Relaxed structures from a DFT study of these cases:
- methoxo(methyl)bis(methylcyclopentadienyl)hafnium adsorbed on chlorinated monoclinic HfO2(-111), with 2.3 terminal Cl and 6.9 bridging Cl per nm²
- the reaction Cl* + Hf(MeCp)2Me(OMe) → Me* + Hf(MeCp)2Cl(OMe) (Hf(MeCp)2Me(OMe) = methoxo(methyl)bis(methylcyclopentadienyl)hafnium) on chlorinated monoclinic HfO2(-111), with 2.3 terminal Cl and 6.9 bridging Cl per nm²
- the reaction Cl* + Hf(MeCp)2Me(OMe) → OMe* + Hf(MeCp)2MeCl (Hf(MeCp)2Me(OMe) = methoxo(methyl)bis(methylcyclopentadienyl)hafnium) on chlorinated monoclinic HfO2(-111), with 2.3 terminal Cl and 6.9 bridging Cl per nm²

They can include metastable forms and reference structures, such as a clean host or a free molecule. Learned potentials proposed many of the starting structures, and made any amorphous part.

A slab (C14Cl24H20Hf37O61), relaxed in r2SCAN+rVV10 with the first 42 atoms held:
156
Lattice="11.8704 0 0 -4.9449 11.0328 0 0 0 35" pbc="T T F"
Cl 4.512 2.11 6
Cl -1.092 5.788 6.001
Cl 5.172 9.465 6
Cl -0.351 2.509 6.469
Cl 5.913 6.187 6.468
Cl 0.31 9.863 6.469
Cl 7.944 3.608 6.684
Cl 2.34 7.286 6.684
Cl -3.265 10.963 6.684
Cl 7.888 0.628 6.99
Cl 2.283 4.305 6.99
Cl -3.322 7.982 6.99
O 10.39 0.469 8.192
Hf 9.594 2.335 8.177
O 4.785 4.146 8.191
Hf 3.989 6.012 8.177
O -0.821 7.824 8.192
Hf -1.616 9.69 8.177
Hf 3.752 2.41 8.281
Hf -1.853 6.087 8.281
Hf 4.412 9.765 8.281
O 4.139 0.48 8.472
O -1.466 4.158 8.473
O 4.799 7.835 8.473
Hf 6.124 0.074 8.667
Hf 0.519 3.752 8.666
Hf 6.784 7.429 8.666
O 1.78 2.051 8.759
O 8.045 5.728 8.76
O 2.44 9.406 8.759
Hf 0.452 0.42 8.874
Hf 6.717 4.098 8.874
Hf 1.112 7.775 8.874
O 5.896 2.092 9.122
O 0.29 5.77 9.122
O 6.556 9.447 9.122
O -0.585 2.196 9.509
O 5.68 5.873 9.509
O 0.076 9.551 9.509
O 8.383 2.891 9.671
O 2.778 6.569 9.671
O -2.828 10.246 9.671
O 3.76 2.922 10.388
O -1.845 6.598 10.388
O 4.419 10.276 10.388
O 6.624 0.191 10.748
O 1.019 3.868 10.747
O 7.283 7.545 10.747
O 0.229 0.29 10.985
O 6.494 3.966 10.986
O 0.89 7.644 10.986
Hf 5.439 2.031 11.283
Hf -0.166 5.709 11.282
Hf 6.099 9.387 11.283
O 4.192 0.409 11.448
O -1.413 4.087 11.451
O 4.851 7.764 11.451
Hf -0.273 2.315 11.623
Hf 5.992 5.993 11.622
Hf 0.385 9.673 11.627
Hf 8.528 3.477 11.667
Hf 2.921 7.155 11.667
Hf -2.683 10.833 11.667
O 9.672 1.691 11.83
O 4.067 5.368 11.828
O -1.538 9.046 11.829
Hf 8.428 0.061 11.981
Hf 2.824 3.739 11.981
Hf -2.782 7.417 11.98
O 1.754 1.82 12.295
O 8.021 5.498 12.294
O 2.412 9.177 12.295
O 7.238 1.909 12.516
O 1.633 5.585 12.517
O -3.97 9.266 12.511
O 4.495 2.837 12.885
O -1.108 6.519 12.882
O 5.154 10.195 12.883
O -0.123 2.904 13.643
O 6.145 6.585 13.64
O 0.531 10.263 13.65
O 3.238 7.265 13.75
O 8.846 3.586 13.751
O -2.358 10.945 13.75
O 7.976 0.002 14.144
O 2.372 3.676 14.146
O -3.231 7.358 14.143
Hf 1.548 1.675 14.411
Hf 7.812 5.357 14.41
Hf 2.202 9.035 14.413
O 0.204 0.06 14.497
O 6.474 3.741 14.504
O 0.869 7.41 14.507
Hf 7.729 2.023 14.57
Hf 2.128 5.698 14.57
Hf -3.475 9.382 14.57
O 9.713 1.622 14.816
O 4.114 5.3 14.798
O -1.489 8.977 14.812
Hf 4.501 3.367 14.988
Hf -1.105 7.047 14.984
Hf 5.158 10.724 14.987
O 3.456 1.631 15.142
Hf -1.356 3.444 15.136
O -2.143 5.307 15.116
Hf 4.909 7.123 15.131
O 4.118 8.986 15.115
Hf -0.696 10.8 15.159
Cl 6.637 8.817 16.248
Cl 5.99 1.472 16.264
Cl 0.383 5.139 16.266
Cl 0.307 2.16 16.604
Cl 6.584 5.85 16.606
Cl 0.987 9.524 16.607
Cl 8.596 3.259 16.818
Cl 2.988 6.935 16.811
Cl -2.66 10.592 16.788
Cl 3.811 3.708 17.284
Cl -1.811 7.336 17.288
Cl 4.46 11.014 17.296
H 3.925 1.125 18.535
H 1.867 2.565 18.927
H -3.789 8.604 18.923
H -0.298 10.607 19.019
H -0.407 1.032 19.345
C 4.355 0.569 19.373
H 6.662 9.562 19.405
H 5.271 1.092 19.668
C 7.655 9.219 19.724
H -0.54 8.326 19.826
C 1.879 2.492 20.003
O -3.386 10.298 20.002
H 10.674 2.327 20.246
C -0.487 1.498 20.328
H 3.897 3.295 20.506
H -1.999 7.637 20.528
H 7.522 8.576 20.605
C 0.84 1.983 20.806
C 2.961 2.875 20.842
C -1.011 8.032 20.765
Hf 2.8 0.353 21.004
H 10.955 0.763 21.012
H -0.419 7.215 21.187
H 0.814 10.253 21.353
C -1.092 9.176 21.719
C -0.111 10.179 21.903
C 1.302 2 22.147
C 2.597 2.588 22.168
C -2.148 9.459 22.62
H -3.064 8.892 22.709
C 4.395 0.035 22.911
H 0.735 1.675 23.007
H 3.201 2.756 23.047
H 4.932 0.897 23.274
C -1.817 10.621 23.356
H 2.523 0.049 24.122

A slab (C14Cl24H20Hf37O61), relaxed in r2SCAN+rVV10 with the first 42 atoms held:
156
Lattice="11.8704 0 0 -4.9449 11.0328 0 0 0 35" pbc="T T F"
Cl 4.512 2.11 6
Cl -1.092 5.788 6.001
Cl 5.172 9.465 6
Cl -0.351 2.509 6.469
Cl 5.913 6.187 6.468
Cl 0.31 9.863 6.469
Cl 7.944 3.608 6.684
Cl 2.34 7.286 6.684
Cl -3.265 10.963 6.684
Cl 7.888 0.628 6.99
Cl 2.283 4.305 6.99
Cl -3.322 7.982 6.99
O 10.39 0.469 8.192
Hf 9.594 2.335 8.177
O 4.785 4.146 8.191
Hf 3.989 6.012 8.177
O -0.821 7.824 8.192
Hf -1.616 9.69 8.177
Hf 3.752 2.41 8.281
Hf -1.853 6.087 8.281
Hf 4.412 9.765 8.281
O 4.139 0.48 8.472
O -1.466 4.158 8.473
O 4.799 7.835 8.473
Hf 6.124 0.074 8.667
Hf 0.519 3.752 8.666
Hf 6.784 7.429 8.666
O 1.78 2.051 8.759
O 8.045 5.728 8.76
O 2.44 9.406 8.759
Hf 0.452 0.42 8.874
Hf 6.717 4.098 8.874
Hf 1.112 7.775 8.874
O 5.896 2.092 9.122
O 0.29 5.77 9.122
O 6.556 9.447 9.122
O -0.585 2.196 9.509
O 5.68 5.873 9.509
O 0.076 9.551 9.509
O 8.383 2.891 9.671
O 2.778 6.569 9.671
O -2.828 10.246 9.671
O 3.759 2.922 10.388
O -1.845 6.598 10.388
O 4.42 10.277 10.387
O 6.624 0.19 10.747
O 1.018 3.868 10.747
O 7.284 7.545 10.746
O 0.229 0.289 10.985
O 6.495 3.967 10.985
O 0.89 7.644 10.985
Hf 5.437 2.033 11.284
Hf -0.166 5.709 11.284
Hf 6.099 9.387 11.282
O 4.191 0.41 11.45
O -1.414 4.087 11.452
O 4.852 7.765 11.45
Hf -0.273 2.316 11.623
Hf 5.992 5.993 11.623
Hf 0.387 9.67 11.622
Hf 8.527 3.477 11.668
Hf 2.923 7.155 11.668
Hf -2.683 10.833 11.666
O 9.672 1.691 11.83
O 4.067 5.37 11.828
O -1.538 9.047 11.83
Hf 8.428 0.061 11.981
Hf 2.824 3.74 11.982
Hf -2.782 7.416 11.98
O 1.754 1.821 12.296
O 8.02 5.497 12.295
O 2.414 9.176 12.296
O 7.238 1.908 12.516
O 1.634 5.587 12.517
O -3.972 9.264 12.514
O 4.495 2.841 12.884
O -1.108 6.52 12.883
O 5.155 10.195 12.882
O -0.125 2.905 13.644
O 6.143 6.585 13.642
O 0.536 10.261 13.641
O -2.365 10.942 13.749
O 8.844 3.586 13.752
O 3.241 7.268 13.75
O 7.974 0.001 14.147
O 2.369 3.679 14.146
O -3.233 7.355 14.144
Hf 1.547 1.679 14.413
Hf 7.811 5.356 14.412
Hf 2.207 9.033 14.413
O 0.207 0.059 14.501
O 6.473 3.735 14.508
O 0.867 7.414 14.504
Hf 7.73 2.023 14.571
Hf 2.129 5.701 14.574
Hf -3.479 9.377 14.569
O 9.714 1.622 14.81
O 4.114 5.302 14.799
O -1.495 8.976 14.811
Hf 4.499 3.371 14.993
Hf -1.105 7.045 14.986
Hf 5.163 10.724 14.985
O 3.461 1.631 15.119
Hf -1.355 3.442 15.14
O -2.144 5.305 15.117
Hf 4.911 7.123 15.139
O 4.12 8.988 15.125
Hf -0.697 10.8 15.133
Cl 5.984 1.463 16.265
Cl 0.379 5.148 16.267
Cl 6.648 8.814 16.261
Cl 0.321 2.174 16.607
Cl 6.577 5.841 16.606
Cl 0.958 9.522 16.606
Cl 8.589 3.252 16.817
Cl 2.979 6.936 16.803
Cl -2.637 10.613 16.797
Cl 3.786 3.684 17.282
Cl -1.824 7.33 17.289
Cl 4.51 11.028 17.297
H 2.656 9.614 18.807
H 3.99 1.109 18.903
H 7.544 1.119 18.997
H -1.374 9.38 19.104
H 0.757 7.734 19.184
H 6.232 2.29 19.269
H 2.372 1.438 19.514
C 2.468 9.065 19.718
C 3.399 1.207 19.815
C 6.939 1.613 19.769
C 1.468 8.084 19.919
C -1.397 9.669 20.144
H 3.788 2.064 20.365
H 7.611 2.229 20.379
H 9.184 0.038 20.529
O 6.271 0.692 20.559
C -1.492 10.997 20.636
C 3.176 9.248 20.929
H 5.271 9.693 20.897
C 4.324 10.179 21.15
H -1.383 7.702 21.195
C 1.559 7.65 21.265
C -1.419 8.779 21.252
Hf 0.776 10.034 21.312
H 0.938 6.905 21.739
C 2.606 8.371 21.882
C -1.495 10.921 22.042
H 4.383 10.493 22.192
C -1.456 9.552 22.425
H 3.436 0.732 22.715
H 2.917 8.28 22.911
H -1.445 9.18 23.438
C 1.3 10.513 23.451
H 2.364 10.754 23.542
H 5.685 0.357 23.789
H 1.094 9.707 24.163

A slab (C14Cl24H20Hf37O61), relaxed in r2SCAN+rVV10 with the first 42 atoms held:
156
Lattice="11.8704 0 0 -4.9449 11.0328 0 0 0 35" pbc="T T F"
Cl 4.512 2.11 6
Cl -1.092 5.788 6.001
Cl 5.172 9.465 6
Cl -0.351 2.509 6.469
Cl 5.913 6.187 6.468
Cl 0.31 9.863 6.469
Cl 7.944 3.608 6.684
Cl 2.34 7.286 6.684
Cl -3.265 10.963 6.684
Cl 7.888 0.628 6.99
Cl 2.283 4.305 6.99
Cl -3.322 7.982 6.99
O 10.39 0.469 8.192
Hf 9.594 2.335 8.177
O 4.785 4.146 8.191
Hf 3.989 6.012 8.177
O -0.821 7.824 8.192
Hf -1.616 9.69 8.177
Hf 3.752 2.41 8.281
Hf -1.853 6.087 8.281
Hf 4.412 9.765 8.281
O 4.139 0.48 8.472
O -1.466 4.158 8.473
O 4.799 7.835 8.473
Hf 6.124 0.074 8.667
Hf 0.519 3.752 8.666
Hf 6.784 7.429 8.666
O 1.78 2.051 8.759
O 8.045 5.728 8.76
O 2.44 9.406 8.759
Hf 0.452 0.42 8.874
Hf 6.717 4.098 8.874
Hf 1.112 7.775 8.874
O 5.896 2.092 9.122
O 0.29 5.77 9.122
O 6.556 9.447 9.122
O -0.585 2.196 9.509
O 5.68 5.873 9.509
O 0.076 9.551 9.509
O 8.383 2.891 9.671
O 2.778 6.569 9.671
O -2.828 10.246 9.671
O 3.759 2.917 10.358
O -1.852 6.604 10.393
O 4.422 10.27 10.403
O 6.633 0.174 10.747
O 0.997 3.876 10.732
O 7.287 7.554 10.76
O 0.229 0.287 10.981
O 6.496 3.971 10.988
O 0.892 7.641 10.982
Hf 5.467 2.001 11.261
Hf -0.184 5.718 11.281
Hf 6.097 9.401 11.292
O 4.205 0.41 11.456
O -1.417 4.089 11.485
O 4.866 7.758 11.472
Hf -0.288 2.308 11.621
Hf 5.999 5.992 11.625
Hf 0.399 9.653 11.635
Hf 8.516 3.462 11.689
Hf 2.932 7.149 11.661
Hf -2.674 10.842 11.665
O 9.673 1.685 11.825
O 4.069 5.361 11.837
O -1.541 9.056 11.817
Hf 2.781 3.756 11.903
Hf 8.421 0.071 12.013
Hf -2.782 7.442 11.988
O 1.743 1.828 12.274
O 8.026 5.509 12.307
O 2.465 9.133 12.288
O 7.24 1.91 12.487
O 1.624 5.597 12.502
O -3.946 9.295 12.535
O 4.458 2.882 12.795
O -1.096 6.549 12.889
O 5.175 10.221 12.897
O 0.546 10.119 13.616
O -0.155 2.859 13.661
O 6.112 6.527 13.679
O 8.791 3.555 13.781
O 3.277 7.181 13.777
O -2.303 11.02 13.773
O 2.376 3.676 14.056
O 2.994 10.996 14.147
O -3.215 7.388 14.16
Hf 1.52 1.691 14.406
Hf 7.832 5.359 14.402
Hf 2.22 9.011 14.394
O 0.228 0.054 14.532
O 6.466 3.787 14.511
Hf 7.53 2.002 14.65
Hf 2.142 5.662 14.557
O 0.895 7.38 14.574
Hf -3.398 9.42 14.596
Hf 4.51 3.226 14.752
O 9.609 1.581 14.853
O -1.43 9.024 14.854
Hf -1.089 7.08 14.978
Hf 5.154 10.717 14.988
Hf -1.44 3.395 15.124
O 4.073 5.197 15.098
O -2.136 5.313 15.125
O 4.156 8.948 15.099
Hf -0.578 10.958 15.13
Hf 4.906 7.066 15.178
O 3.338 1.723 15.334
Cl 0.407 5.053 16.215
Cl 6.689 8.788 16.247
Cl 5.871 1.755 16.645
Cl 0.233 2.087 16.615
Cl 1.088 9.698 16.584
Cl 6.633 5.823 16.659
Cl 8.64 3.256 16.917
Cl 2.972 7.01 16.909
Cl -2.543 10.583 16.876
Cl -1.622 7.305 17.365
Cl 4.486 10.927 17.353
Cl 3.279 3.643 17.825
H 0.452 3.999 18.569
H 4.883 5.432 18.594
H 4.39 0.836 19.056
H 6.072 2.919 19.261
H 4.878 7.035 19.371
C 4.997 5.963 19.53
H 1.489 6.566 19.525
H 0.681 1.558 19.627
C 0.704 3.785 19.593
C 4.546 1.442 19.938
C 5.43 2.548 20.046
H 5.965 5.744 19.988
H -0.147 6.503 20.136
C 0.843 2.49 20.151
Hf 3.112 3.406 20.219
O 3.937 5.505 20.408
C 0.884 6.23 20.371
C 0.984 4.753 20.576
C 3.893 1.291 21.186
H 1.185 6.785 21.259
H 3.171 0.525 21.425
C 5.316 3.062 21.358
H 3.812 7.293 21.429
C 1.203 2.654 21.512
C 3.977 6.235 21.639
H 5.869 3.9 21.759
C 1.323 4.048 21.772
C 4.366 2.298 22.077
H 4.952 6.1 22.116
H 1.338 1.864 22.232
H 3.192 5.852 22.283
H 1.522 4.491 22.738
C 4.033 2.446 23.526
H 2.995 2.186 23.738
H 4.203 3.468 23.87
H 4.662 1.788 24.131

A slab (C14Cl24H20Hf37O61), relaxed in r2SCAN+rVV10 with the first 42 atoms held:
156
Lattice="11.8704 0 0 -4.9449 11.0328 0 0 0 35" pbc="T T F"
Cl 4.512 2.11 6
Cl -1.092 5.788 6.001
Cl 5.172 9.465 6
Cl -0.351 2.509 6.469
Cl 5.913 6.187 6.468
Cl 0.31 9.863 6.469
Cl 7.944 3.608 6.684
Cl 2.34 7.286 6.684
Cl -3.265 10.963 6.684
Cl 7.888 0.628 6.99
Cl 2.283 4.305 6.99
Cl -3.322 7.982 6.99
O 10.39 0.469 8.192
Hf 9.594 2.335 8.177
O 4.785 4.146 8.191
Hf 3.989 6.012 8.177
O -0.821 7.824 8.192
Hf -1.616 9.69 8.177
Hf 3.752 2.41 8.281
Hf -1.853 6.087 8.281
Hf 4.412 9.765 8.281
O 4.139 0.48 8.472
O -1.466 4.158 8.473
O 4.799 7.835 8.473
Hf 6.124 0.074 8.667
Hf 0.519 3.752 8.666
Hf 6.784 7.429 8.666
O 1.78 2.051 8.759
O 8.045 5.728 8.76
O 2.44 9.406 8.759
Hf 0.452 0.42 8.874
Hf 6.717 4.098 8.874
Hf 1.112 7.775 8.874
O 5.896 2.092 9.122
O 0.29 5.77 9.122
O 6.556 9.447 9.122
O -0.585 2.196 9.509
O 5.68 5.873 9.509
O 0.076 9.551 9.509
O 8.383 2.891 9.671
O 2.778 6.569 9.671
O -2.828 10.246 9.671
O 3.761 2.922 10.388
O -1.846 6.599 10.388
O 4.419 10.276 10.389
O 6.624 0.19 10.748
O 1.019 3.869 10.747
O 7.283 7.545 10.747
O 0.229 0.288 10.985
O 6.495 3.966 10.986
O 0.89 7.645 10.985
Hf 5.439 2.032 11.284
Hf -0.167 5.71 11.283
Hf 6.098 9.387 11.284
O 4.192 0.409 11.45
O -1.414 4.087 11.45
O 4.852 7.764 11.452
Hf -0.274 2.315 11.621
Hf 5.993 5.993 11.623
Hf 0.387 9.671 11.623
Hf 8.527 3.476 11.668
Hf 2.922 7.155 11.668
Hf -2.682 10.832 11.666
O 9.672 1.691 11.829
O 4.067 5.369 11.829
O -1.538 9.046 11.828
Hf 8.429 0.062 11.983
Hf 2.823 3.741 11.979
Hf -2.782 7.417 11.981
O 1.756 1.82 12.29
O 8.02 5.496 12.297
O 2.414 9.175 12.298
O 7.237 1.907 12.519
O 1.633 5.587 12.518
O -3.971 9.264 12.515
O 4.496 2.843 12.885
O -1.106 6.523 12.881
O 5.156 10.197 12.885
O -0.124 2.904 13.638
O 6.142 6.581 13.643
O 0.536 10.262 13.644
O -2.363 10.941 13.749
O 8.843 3.582 13.751
O 3.239 7.264 13.752
O 7.975 0.002 14.15
O 2.371 3.678 14.142
O -3.234 7.356 14.143
Hf 1.549 1.677 14.405
Hf 7.812 5.355 14.414
Hf 2.206 9.034 14.415
O 0.209 0.058 14.504
O 6.472 3.736 14.508
O 0.869 7.414 14.51
Hf 7.731 2.023 14.576
Hf 2.127 5.699 14.574
Hf -3.476 9.377 14.571
O 9.717 1.621 14.813
O 4.112 5.3 14.808
O -1.491 8.977 14.808
Hf 4.499 3.368 14.986
Hf -1.105 7.046 14.987
Hf 5.162 10.723 14.991
O 3.462 1.628 15.121
Hf -1.352 3.443 15.135
O -2.138 5.304 15.104
Hf 4.911 7.122 15.136
O 4.12 8.986 15.121
Hf -0.694 10.798 15.141
Cl 5.982 1.476 16.274
Cl 0.378 5.149 16.27
Cl 6.644 8.816 16.255
Cl 0.33 2.174 16.588
Cl 6.576 5.844 16.611
Cl 0.973 9.528 16.61
Cl 8.596 3.26 16.811
Cl 2.985 6.94 16.813
Cl -2.629 10.604 16.81
Cl 3.753 3.678 17.277
Cl -1.841 7.327 17.276
Cl 4.474 11.021 17.301
H 3.985 1.048 18.682
H -3.818 8.607 18.985
H -0.292 1.142 19.065
H -1.014 9.344 19.139
H 6.792 9.857 19.125
H 1.56 3.105 19.174
C 7.555 9.293 19.682
C 4.131 1.025 19.753
H 0.63 9.285 19.788
C 0.042 1.663 19.951
C 1.021 2.684 20.01
C -0.414 9.505 20.035
H 3.953 3.177 20.297
O -3.388 10.14 20.275
H 7.038 8.691 20.439
C -0.557 10.902 20.537
C 4.117 2.157 20.607
H 5.117 10.881 20.75
H -0.74 8.779 20.781
Hf 2.075 0.752 21.153
C -0.412 1.386 21.259
C 1.16 3.061 21.371
C 10.414 0.386 21.631
H 1.822 3.822 21.755
C 4.473 0.294 21.879
C 4.31 1.704 21.924
H 9.551 0.878 22.086
C 0.29 2.254 22.136
H 5.841 10.684 22.349
H -0.311 10.683 22.73
H 4.318 2.313 22.816
H 0.175 2.288 23.208
H -2.578 10.053 23.35
C -3.11 11.005 23.257
H -4.154 10.816 23.522
H 2.243 0.64 24.023

A slab (C14Cl24H20Hf37O61), relaxed in r2SCAN+rVV10 with the first 42 atoms held:
156
Lattice="11.8704 0 0 -4.9449 11.0328 0 0 0 35" pbc="T T F"
Cl 4.512 2.11 6
Cl -1.092 5.788 6.001
Cl 5.172 9.465 6
Cl -0.351 2.509 6.469
Cl 5.913 6.187 6.468
Cl 0.31 9.863 6.469
Cl 7.944 3.608 6.684
Cl 2.34 7.286 6.684
Cl -3.265 10.963 6.684
Cl 7.888 0.628 6.99
Cl 2.283 4.305 6.99
Cl -3.322 7.982 6.99
O 10.39 0.469 8.192
Hf 9.594 2.335 8.177
O 4.785 4.146 8.191
Hf 3.989 6.012 8.177
O -0.821 7.824 8.192
Hf -1.616 9.69 8.177
Hf 3.752 2.41 8.281
Hf -1.853 6.087 8.281
Hf 4.412 9.765 8.281
O 4.139 0.48 8.472
O -1.466 4.158 8.473
O 4.799 7.835 8.473
Hf 6.124 0.074 8.667
Hf 0.519 3.752 8.666
Hf 6.784 7.429 8.666
O 1.78 2.051 8.759
O 8.045 5.728 8.76
O 2.44 9.406 8.759
Hf 0.452 0.42 8.874
Hf 6.717 4.098 8.874
Hf 1.112 7.775 8.874
O 5.896 2.092 9.122
O 0.29 5.77 9.122
O 6.556 9.447 9.122
O -0.585 2.196 9.509
O 5.68 5.873 9.509
O 0.076 9.551 9.509
O 8.383 2.891 9.671
O 2.778 6.569 9.671
O -2.828 10.246 9.671
O 3.76 2.916 10.365
O -1.853 6.604 10.392
O 4.423 10.27 10.4
O 6.631 0.176 10.746
O 1.001 3.873 10.732
O 7.287 7.553 10.759
O 0.23 0.288 10.981
O 6.495 3.971 10.987
O 0.891 7.64 10.982
Hf 5.462 2.004 11.266
Hf -0.183 5.718 11.281
Hf 6.098 9.399 11.291
O 4.204 0.411 11.458
O -1.414 4.087 11.481
O 4.865 7.759 11.47
Hf -0.286 2.308 11.622
Hf 5.998 5.991 11.624
Hf 0.399 9.654 11.635
Hf 8.52 3.466 11.685
Hf 2.931 7.149 11.662
Hf -2.675 10.842 11.667
O 9.674 1.686 11.828
O 4.07 5.36 11.835
O -1.541 9.057 11.819
Hf 2.783 3.755 11.913
Hf 8.422 0.067 12.006
Hf -2.782 7.439 11.988
O 1.743 1.829 12.278
O 8.025 5.507 12.307
O 2.461 9.137 12.286
O 7.242 1.913 12.482
O 1.624 5.59 12.5
O -3.948 9.295 12.534
O 4.462 2.879 12.816
O -1.104 6.544 12.885
O 5.175 10.223 12.893
O 0.552 10.134 13.62
O -0.15 2.865 13.663
O 6.117 6.53 13.673
O 8.798 3.559 13.778
O 3.27 7.187 13.767
O -2.306 11.025 13.775
O 2.375 3.673 14.069
O 2.996 10.997 14.142
O -3.222 7.384 14.161
Hf 1.526 1.693 14.414
Hf 7.832 5.358 14.407
Hf 2.218 9.005 14.398
O 0.225 0.061 14.529
O 6.469 3.783 14.537
O 0.883 7.373 14.541
Hf 7.553 2.004 14.62
Hf 2.136 5.666 14.559
Hf -3.409 9.418 14.594
Hf 4.503 3.236 14.782
O -1.439 9.02 14.83
O 9.62 1.589 14.856
Hf -1.092 7.078 14.978
Hf 5.152 10.72 14.986
Hf -1.424 3.4 15.129
O 4.08 5.211 15.057
O -2.128 5.309 15.117
O 4.158 8.951 15.083
Hf -0.589 10.937 15.13
Hf 4.909 7.071 15.165
O 3.339 1.723 15.36
Cl 0.418 5.055 16.249
Cl 6.676 8.803 16.248
Cl 5.937 1.599 16.559
Cl 0.248 2.093 16.629
Cl 1.03 9.605 16.584
Cl 6.619 5.84 16.664
Cl 2.934 7.023 16.84
Cl 8.643 3.27 16.915
Cl -2.555 10.559 16.858
Cl -1.684 7.3 17.344
Cl 4.441 10.934 17.338
Cl 3.827 3.845 17.835
H 6.357 3.52 18.608
H 4.686 6.602 18.833
H 2.674 1.267 18.96
H 6.833 1.882 19.132
H 0.87 3.242 19.117
C 6.705 2.921 19.44
H 2.157 6.597 19.716
C 2.431 1.828 19.849
H 7.639 3.32 19.836
H 7.085 5.778 19.792
C 4.369 6.321 19.825
C 1.484 2.883 19.929
Hf 3.654 3.948 20.272
C 3.024 6.297 20.286
O 5.685 2.989 20.475
C 6.71 5.893 20.81
C 5.22 5.894 20.857
C 3.011 1.671 21.125
H 7.087 6.85 21.182
C 1.492 3.363 21.26
H 3.766 0.942 21.383
H 7.14 5.111 21.437
H 6.276 1.283 21.489
H 0.85 4.137 21.649
C 3.053 5.857 21.636
C 6.14 2.353 21.67
C 2.448 2.623 22.014
H 7.092 2.794 21.975
C 4.402 5.558 21.976
H 2.207 5.783 22.299
H 5.393 2.515 22.442
H 4.76 5.238 22.945
C 2.675 2.73 23.487
H 3.614 2.265 23.789
H 2.687 3.769 23.824
H 1.875 2.222 24.034

A slab (C14Cl24H20Hf37O61), relaxed in r2SCAN+rVV10 with the first 42 atoms held:
156
Lattice="11.8704 0 0 -4.9449 11.0328 0 0 0 35" pbc="T T F"
Cl 4.512 2.11 6
Cl -1.092 5.788 6.001
Cl 5.172 9.465 6
Cl -0.351 2.509 6.469
Cl 5.913 6.187 6.468
Cl 0.31 9.863 6.469
Cl 7.944 3.608 6.684
Cl 2.34 7.286 6.684
Cl -3.265 10.963 6.684
Cl 7.888 0.628 6.99
Cl 2.283 4.305 6.99
Cl -3.322 7.982 6.99
O 10.39 0.469 8.192
Hf 9.594 2.335 8.177
O 4.785 4.146 8.191
Hf 3.989 6.012 8.177
O -0.821 7.824 8.192
Hf -1.616 9.69 8.177
Hf 3.752 2.41 8.281
Hf -1.853 6.087 8.281
Hf 4.412 9.765 8.281
O 4.139 0.48 8.472
O -1.466 4.158 8.473
O 4.799 7.835 8.473
Hf 6.124 0.074 8.667
Hf 0.519 3.752 8.666
Hf 6.784 7.429 8.666
O 1.78 2.051 8.759
O 8.045 5.728 8.76
O 2.44 9.406 8.759
Hf 0.452 0.42 8.874
Hf 6.717 4.098 8.874
Hf 1.112 7.775 8.874
O 5.896 2.092 9.122
O 0.29 5.77 9.122
O 6.556 9.447 9.122
O -0.585 2.196 9.509
O 5.68 5.873 9.509
O 0.076 9.551 9.509
O 8.383 2.891 9.671
O 2.778 6.569 9.671
O -2.828 10.246 9.671
O 3.759 2.922 10.389
O -1.846 6.599 10.388
O 4.42 10.276 10.388
O 6.624 0.189 10.748
O 1.019 3.868 10.747
O 7.284 7.545 10.747
O 0.229 0.289 10.985
O 6.495 3.967 10.986
O 0.89 7.644 10.985
Hf 5.438 2.033 11.284
Hf -0.166 5.71 11.283
Hf 6.099 9.387 11.283
O 4.192 0.409 11.45
O -1.413 4.088 11.451
O 4.852 7.764 11.451
Hf -0.272 2.315 11.622
Hf 5.992 5.993 11.624
Hf 0.387 9.67 11.622
Hf 8.528 3.478 11.666
Hf 2.923 7.154 11.667
Hf -2.683 10.833 11.667
O 9.673 1.691 11.828
O 4.067 5.369 11.829
O -1.538 9.047 11.828
Hf 8.429 0.062 11.98
Hf 2.825 3.738 11.984
Hf -2.783 7.418 11.981
O 1.755 1.82 12.297
O 8.02 5.498 12.296
O 2.414 9.174 12.297
O 7.239 1.908 12.516
O 1.634 5.585 12.517
O -3.972 9.264 12.514
O 4.497 2.842 12.885
O -1.107 6.525 12.882
O 5.155 10.195 12.884
O -0.12 2.906 13.64
O 6.141 6.581 13.644
O 0.536 10.26 13.643
O 8.844 3.586 13.747
O -2.365 10.941 13.749
O 3.242 7.264 13.751
O 7.976 0.001 14.145
O -3.236 7.357 14.145
O 2.371 3.678 14.151
Hf 1.548 1.676 14.415
Hf 7.812 5.355 14.414
Hf 2.207 9.033 14.412
O 0.204 0.06 14.501
O 6.473 3.735 14.508
O 0.869 7.414 14.505
Hf 7.733 2.023 14.569
Hf 2.128 5.7 14.573
Hf -3.481 9.379 14.572
O 9.718 1.625 14.806
O 4.113 5.298 14.809
O -1.496 8.977 14.812
Hf 4.503 3.368 14.996
Hf -1.103 7.048 14.983
Hf 5.158 10.725 14.989
O 3.465 1.629 15.118
Hf -1.351 3.445 15.132
O -2.136 5.309 15.103
Hf 4.91 7.121 15.14
O 4.119 8.985 15.124
Hf -0.695 10.799 15.135
Cl 5.993 1.457 16.265
Cl 0.379 5.15 16.269
Cl 6.64 8.827 16.267
Cl 0.312 2.172 16.606
Cl 6.578 5.849 16.608
Cl 0.96 9.518 16.61
Cl 8.586 3.278 16.794
Cl 2.98 6.926 16.806
Cl -2.642 10.622 16.791
Cl 9.384 0.006 17.284
Cl 3.813 3.657 17.302
Cl -1.839 7.329 17.286
H 4.363 0.97 18.849
H 2.886 9.211 18.786
H -1.178 9.371 19.017
H 6.541 2.346 19.157
H 0.634 7.779 19.19
H 8.279 2.01 19.307
C 4.107 0.421 19.745
C 2.537 8.815 19.728
C 7.325 1.993 19.845
C -1.133 10.072 19.835
C 1.345 8.083 19.945
O 7.058 0.717 20.314
H 4.545 2.998 20.505
H 4.589 10.54 20.473
H 7.384 2.71 20.673
C 4.034 0.989 21.038
C 3.188 9.003 20.97
H 5.329 9.04 21.04
Hf 1.025 10.331 21.043
C 4.482 9.717 21.181
C -1.405 9.78 21.194
C 1.251 7.814 21.331
C 4.257 2.424 21.386
H -1.676 8.815 21.593
H 3.345 2.871 21.789
H 0.455 7.277 21.823
C -1.257 10.977 21.931
C 2.381 8.387 21.958
H 5.038 2.546 22.139
H 4.55 10.126 22.189
H 3.561 0.051 22.997
H 2.596 8.365 23.015
C 1.409 10.887 23.195
H 5.985 0.862 23.416
H 2.487 10.891 23.388
H 0.953 10.213 23.928
